{"compound": "TbYAl4", "space_group": "P6/mmm", "method": "PBE", "magnetic moment per atom [μB/atom]": 1.01}